First-principles data

We ran r2SCAN on HSE06 geometries on a vacant Al site next to Zr on the Al site in w-AlN (charge -1, spin 1/2, about C1 symmetry, nucleus: Al with 4 N at 1.86 to 1.89 Å, 1.89 Å from the atom with the most spin) (remark: the isotropic part lacks core polarization) and found that its ²⁷Al Fermi contact coupling A<sub>iso</sub> is -25.6 MHz and its b(²⁷Al) = (A<sub>∥</sub> − A<sub>iso</sub>)/2 is 0.99 MHz. We ran ωB97X-D3(BJ) on the gas-phase oxidative addition NbHCp2 + HCl → NbH2Cp2Cl (remark: the path may end in a higher isomer of the product) and found that its Δ<sub>r</sub>S(298 K, 1 bar) is -164.8 J/(mol K) and its reaction zero-point energy change ΔE<sub>ZPE</sub> is 15.6 kJ/mol. When the aqueous conversion of [Ca(C6H5O2)(H2O)5]⁺ (pentagonal bipyramidal, singlet, ligand bound by 1 phenolic O and 1 phenolic OH, protonated at coordinated phenolic O) to [Ca(C6H5O2)(H2O)4]⁺ (octahedral, singlet, ligand bound by 1 phenolic O and 1 phenolic OH, protonated at coordinated phenolic O) (balanced by liquid water; ligand, in any protonation state: catecholate) is calculated with PBE0-D3(BJ)/SMD//B3LYP-D4 with no outer waters (remark: not checked against measurements), the standard Gibbs energy change (ΔG°, 25 °C) is 4.3 kJ/mol. We ran HSE06 hybrid DFT on Mg on the Ga site next to Li on the Ga site in wurtzite GaN (P6<sub>3</sub>mc, No. 186) (charge -1, spin 1, about Cs symmetry, nucleus: Ga with 4 N at 1.95 Å, 5.99 Å from the atom with the most spin) and found that its C<sub>Q</sub>(⁶⁹Ga) is 0.38 MHz, its Voronoi spin population of the atom is -0.002 electrons, its s-orbital spin population in the atom's PAW sphere is -0.001 electrons and its N<sub>p</sub>↑ − N<sub>p</sub>↓ in the atom's PAW sphere is -0.001 electrons. When interstitial Pt in cubic CdS (F-43m, No. 216) is calculated with r2SCAN with HSE06 band edges (remark: a lower state may be missing), the zero-phonon line (ZPL) for electron capture at q = +1 is 1.21 eV, the relaxation energy for electron capture in charge state +1 is 0.35 eV, the average phonon energy for electron capture in charge state +1 is 31 meV, the lower bound on the electron–phonon coupling strength (Huang–Rhys S) for electron capture at defect charge +1 is 11.4, the classical energy barrier to non-radiative electron capture by the defect in charge state +1 is 0.53 eV and the full width at half maximum of the emission band at 300 K for electron capture at charge +1 is 0.33 eV. When a shorted capacitor of polar (Pca21) ZrO2 (001) between W(110) electrodes (8 cation planes thick, bcc W strained to fit the film, abrupt single-domain model, polarization counted from cubic fluorite, polarized from bottom to top, with one O moved from the film's outermost layer into the electrode at the top interface, one per 80 Å², neutral cell) is calculated with PBEsol with a finer k-mesh on r2SCAN+rVV10 geometries (remark: the same calculation in r2SCAN+rVV10 missed its lab check), the energy cost of moving the O atom from the film into the electrode is 3.01 eV. When adsorbed H atom on δ-phase Ni<sub>2</sub>Si(100) (setting b < a < c) with Ni termination and a precoverage of 7.6 CH<sub>3</sub> per nm² (1.05 nm² cell) is calculated with r2SCAN+rVV10//rev-vdW-DF2 (remark: the same calculation in rev-vdW-DF2 missed its lab check on clean surfaces; the search may have missed a lower arrangement of the layer), the E<sub>f</sub> [reference species: H<sub>2</sub>(g)] is -0.15 eV and the ΔE<sub>ads</sub> relative to the clean surface (positive = weaker adsorption) is 0.19 eV. When the reaction O-H* + SnMe(NMe2)3 → O-Sn(NMe2)3* + CH4 (first ligand exchange) on α-cristobalite SiO<sub>2</sub>(101) at a hydroxyl coverage of 4.9 nm⁻² (one OH per silanol Si) (1.63 nm² cell) is calculated with r2SCAN+rVV10, the TS bond length of the new H-C bond is 1.40 Å, the TS bond length of the new Sn-O bond is 2.22 Å, the TS bond length of the scissile O-H bond is 1.21 Å, the TS bond length of the scissile Sn-C bond is 2.44 Å and the saddle-point imaginary-mode frequency (lower bound) is 1233 cm⁻¹. When a vacancy of Pt beside an adatom of H in free-standing monolayer 1T-PtSe2 is calculated with HSE06 hybrid DFT (remark: depends on the cell's size; the same atoms are lower as another defect; not checked against measurements), the complex binding energy (energy cost of separating the pair) for neutral defects is 1.12 eV. When Pca2₁ ZrO<sub>2</sub> with Ba on 3.12% and Ta on 6.25% of the cation sites (stress-free, one quasi-random Zr29Ta2BaO64 cell, lowest unconstrained path found for polarization reversal in 32 formula units) is calculated with DFT-LDA (remark: not checked against measurements), the ΔE<sub>sw</sub> (switching barrier) is 29.9 meV per formula unit. We ran r2SCAN meta-GGA on an interstitial H defect in the near-interface region of a SiO<sub>2</sub>/4H-SiC(1-100) stack (5.6 Å into the 4H-SiC from interface 2, bonded to 1 C at charge +1, bonded to 4 Si at charge -1) (remark: one site in one model; the same calculation in HSE06 missed its lab check) and found that its disproportionation energy U_eff for 2 D^q → D^(q+1) + D^(q−1), q = 0 is -1.15 eV. When an atomic N overlayer on Mo(111) (5.8 N atoms/nm²) is calculated with r2SCAN+rVV10 on rescaled rev-vdW-DF2 geometries (remark: the same calculation in rev-vdW-DF2 missed its lab check on pure metals), the average N adsorption energy referenced to gaseous NH<sub>3</sub> less 3/2 H<sub>2</sub>, negative if exothermic is -0.72 eV.